Computed values

Ag2CS3 in Cmc21 by SevenNet-0 (machine-learned potential) → polycrystalline shear modulus in the Voigt-Reuss-Hill approximation 7.27 GPa, VRH-averaged elastic modulus E 19.73 GPa, highest Γ-point phonon frequency of the simulation cell 860.4 1/cm, Poisson's ratio (Hill) 0.357, longitudinal wave speed cL in a polycrystal 2.747 km s⁻¹, transverse sound velocity vt of the polycrystalline aggregate 1.295 km s⁻¹
InAl3N4 in P3m1, neutral indium vacancy (VIn), supercell of 32 atoms by PBE+D3(BJ) (remark: doubtful: the moment doesn't fit the electron count, so bands are partly filled on this k-mesh) → computed maximum gap around the Fermi energy 0.856 eV, computed gap between the highest occupied and lowest unoccupied levels 0.000 eV